First-principles data

We ran HSE06-D3(BJ)//r2SCAN+rVV10 on the reaction [C4H9O3P]H* + MoOCl4 → [C4H9O3P]MoOCl3* + HCl at a full inhibitor layer of butylphosphonic acid (bound by BuPO3H2 + OH* → PC4H10O3* + H2O; 3.4 per nm²), less one molecule per cell, on non-crystalline SiO2 with 4.1 surface OH groups per square nanometer (1.45 nm² cell) (remark: not checked against measurements; from a constrained structure, not a true saddle; one patch of a glass that a learned potential made; the products lie above the transition state; the slab has a lower form) and found that its transition-state energy referenced to the reactants at infinite separation is -0.01 eV.
We ran ωB97M-V//r2SCAN+rVV10 on the reaction O-H* + HfCl4 → O-HfCl3* + HCl at a full inhibitor layer of acetylacetone (enol) (bound by Hacac + OH* → C5H7O2* + H2O; 3.3 per nm²) on non-crystalline HfO2 with 6.7 surface OH groups per square nanometer (1.19 nm² cell) (remark: not checked against measurements; one patch of a glass that a learned potential made; the top may be a constrained point on the way into the layer) and found that its transition-state energy referenced to the reactants at infinite separation is -0.22 eV and its ΔE‡ shift of the TS level by the inhibitor (inhibited − uninhibited, best site on each) is 1.38 eV.
When the reaction O-H* + WF6 → O-WF5* + HF at a full inhibitor layer of acetic acid (bound by AcOH + OH* → C2H3O2* + H2O; 5.4 per nm²), less one molecule per cell, on non-crystalline Al2O3 with 7.2 surface OH groups per square nanometer (1.11 nm² cell) is calculated with rev-vdW-DF2//r2SCAN+rVV10 (remark: not checked against measurements; one patch of a glass that a learned potential made; the reference layer relaxed to a lower form; the slab has a lower form), the transition-state energy referenced to the reactants at infinite separation is 1.33 eV, the activation barrier relative to the adsorbed state is 1.70 eV, the ΔE‡ shift of the TS level by the inhibitor (inhibited − uninhibited, best site on each) is 1.80 eV, the ΔE, separated reactants → adsorbed products is 0.88 eV and the ΔE_rxn (separated reactants → separated products) is 0.54 eV.
When the reaction RuCp2 → Ru(C5H5)* + C5H5* (RuCp2 = bis(cyclopentadienyl)ruthenium) on clean W(110) surface (1.13 nm² cell) is calculated with RPBE//r2SCAN+rVV10 (remark: r2SCAN+rVV10 missed its lab check on barriers; a higher saddle may lie on the way; crowded by its periodic images), the transition-state energy referenced to the reactants at infinite separation is -1.08 eV and the largest local barrier along the path, from an on-path minimum is 0.38 eV.